Calculated properties

SrCaO2 (P4/mmm), (110) surface, 7.4 Å film by HSE06 -> electron affinity χ 0.9 eV
Hf4AlGe7 (C2), neutral Hf-on-Al antisite, 48-atom cell by r2SCAN (remark: doubtful: the result may have an error that comes from the set-up or the analysis) -> average outward displacement of the defect's nearest neighbors 0.028 Å
ZrNiGe (P4/nmm, no. 129), point defect As$_\text{Ge}$, 1 in 8 by LDA (remark: doubtful: it includes the strain energy of another functional's geometry) -> substitutional energy -0.7 eV
ordered GaP$_{0.2}$Sb$_{0.8}$ (I$\bar{4}$, no. 82), neutral point defect Ga$_\text{P}$, 40-atom cell by r2SCAN -> average outward displacement of the defect's nearest neighbors 0.039 Å, largest displacement magnitude among host-lattice atoms 0.067 Å
Sc4N2Se3 (C2/m), Ge substituting for N, 1 in 6 by r2SCAN -> substitutional energy 4.8 eV
Hf$_3$Ti$_5$C$_2$N$_4$ (P1, no. 1) by r2SCAN (remark: doubtful) -> formation energy referenced to the P1 phases of Hf$_4$CN$_2$ and Ti$_4$CN$_2$ 24.08 meV per atom
Zr$_2$NiZn$_3$ (P6$_3$/mmc, no. 194) by r2SCAN -> cell length a 5.120 Å, lattice parameter c 8.272 Å
Fe$_3$Co$_4$Pt (I4/mmm, no. 139), neutral point defect Fe$_\text{Co}$, 32-atom cell, from the pure elements by r2SCAN -> ΔE$_f$ 0.2 eV
P$_2$Se (P2$_1$/m, no. 11), point defect Si$_\text{P}$ (next to 3 P), 1 in 16 by r2SCAN+rVV10 -> calculated maximum bandgap in the neighbourhood of the Fermi energy 0.209 eV, calculated occupied-unoccupied gap 0.000 eV
Ag(311) slab, 8.6 Å film by r2SCAN -> nearest-neighbor distance averaged over all atoms 2.827 Å, film thickness (nucleus to nucleus) 7.201 Å, minimum interatomic distance 2.818 Å
YCo$_5$ (P6/mmm, no. 191), point defect Ni$_\text{Co}$ (6-fold site), 10% Ni by PBEsol -> cell length a 4.822 Å, lattice parameter c 3.897 Å, doped-site bond distance d$_{avg}$, averaged over the 6 nearest neighbours 2.395 Å, per-atom volume change ΔV/V$_0$ -0.146 %
InGa$_5$Al$_2$N$_8$ (C222, no. 21), neutral point defect In$_\text{i}$, 32-atom cell, from the pure elements by HSE06 (remark: doubtful: it includes the strain energy of another functional's geometry) -> ΔE$_f$ 10.1 eV
AgBi$_2$S$_3$F(010) slab (P2$_1$/m, no. 11), 5.9 Å film by HSE06 -> E$_{vac}$ − E$_{VBM}$ 5.6 eV
Ba$_2$CdBi$_2$(100) slab (Cmc2$_1$, no. 36), 7.5 Å film by r2SCAN+rVV10 -> surface energy γ 0.8 J/m^2
Fe$_3$Co$_4$Si (I4/mmm, no. 139), neutral point defect Vac$_\text{Co}$, 32-atom cell by PBEsol -> near-Fermi-level density of states (DOS, window half-width ≈ 0.4 eV) 0.784 states/eV per atom, spin polarization ratio near the Fermi energy -47.90 %, total spin magnetic moment of the cell 52.86 Bohr magnetons, maximum site-projected spin moment 2.760 Bohr magnetons
Ta$_5$Fe (C2/m, no. 12) by PBEsol+DMFT -> maximum long-time d-shell magnetic moment in the paramagnetic phase 0.324 Bohr magnetons, instantaneous d-shell moment (maximum over sites) 1.790 Bohr magnetons, quasiparticle mass enhancement 1.130
Zn8N4HF3 (C222) by r2SCAN (remark: doubtful: the cell and its end members may not have kept one structure) -> formation energy referenced to the I41/amd phases of Zn$_2$NF and Zn$_2$NH -5.537 meV per atom
CoSn$_2$(101) slab (I4/mcm, no. 140), 8.2 Å film by PBEsol -> nearest-neighbor distance averaged over all atoms 2.580 Å, film thickness (nucleus to nucleus) 6.793 Å, minimum interatomic distance 2.523 Å
OsAl2 (I4/mmm), (100) surface, 9.5 Å film by LAK (remark: doubtful) -> electron work function 4.2 eV
FeN$_2$(010) slab (Pnnm, no. 58), 6.8 Å film by LDA (remark: doubtful: it includes the strain energy of another functional's geometry) -> surface energy γ 2.2 J/m^2
CsFe$_2$SbP (Cmcm, no. 63) by PBEsol+SOC -> net magnetic moment μ 0.2 μ_B/atom
Sc$_5$Ru$_4$Rh(110) slab (P4/mmm, no. 123), 6.7 Å film by HSE06 -> electron work function 4.2 eV
Ca$_4$Cu$_3$AgTe$_4$F$_4$ (I$\bar{4}$2m, no. 121) by PBEsol -> average volume per atom 19 A^3/atom
OsRuP4 (P2/m), (110) surface, 10.1 Å film by HSEsol+SOC (remark: doubtful: it includes the strain energy of another functional's geometry) -> surface energy γ 2.0 J/m^2